Calculated properties

compound, space group, theory, bulk elastic modulus [GPa], measured
La₃As₂O, #71, HSE06, 80, -
Mg₂Zr₂Hg, #139, HSE12, 71, -
Cs₂AuAlH₆, #8, HSE06, 7, -
WNiPt3, Cm, EAM (force field), 234, -
Ta₂Nb₄Mo₃W₃, #8, PBEsol, 246, -
SrCa₂Zn, #99, PET-OMAD-S (machine-learned potential), 21, -
NbB (niobium monoboride), #62, PBEsol, 279, -
Na₂LaSbTe₄, #10, PBEsol, 30, -
BeZn₃S₄, #121, SG4, 83, -
Ti₂Ge₅C₇, #160, PBEsol, 177, -
TiTa₄, #166, EAM (force field), 168, -
CdTiTa, #129, PBEsol, 116, -
Cs₂SnH₆, #225, PBEsol, 15, -
NbNi3Si4, R3, PBEsol, 175, -
Hg₄Zn₄Se₇S, #1, Stillinger-Weber (force field), 61, -
WAg2Cu, P4/mmm, EAM (force field), 146, -
Li2CaZnSb2, P-4m2, PBEsol, 37, -
In3AlSbP3, Pm, PET-OMAD-S (machine-learned potential), 60, -
RbNa₂H₃, #71, LDA, 21, -
Y₂HfP₃, #139, PBEsol, 110, -
CaSeO₄ (calcium selenate), #31, PBEsol, 35, -
Sc₂AlSi₂, #71, MACE-MPA-0 (machine-learned potential), 99, -
Zr₄N₃O, #65, PBEsol, 248, -
Rb2HgTe, Fm-3m, PET-OMat-S (machine-learned potential), 12, -
ZrCuSn, #187, PBEsol, 121, -
Ti4ZnC2P, P-6m2, MACE-MPA-0 (machine-learned potential), 163, -
InBN₂, #115, PBEsol, 220, -
ZrGeO₄ (zirconium orthogermanate), #65, PBEsol, 218, ZrGeO4 (I41/a): bulk modulus = 238 GPa
ZnCdGa₄O₈, #12, MACE-MPA-0 (machine-learned potential), 169, -
InGa3Al2P6, P3m1, PBEsol, 81, -
LaCuSn, #216, r2SCAN, 70, -
CdPdNiIn, F-43m, HSE06, 125, -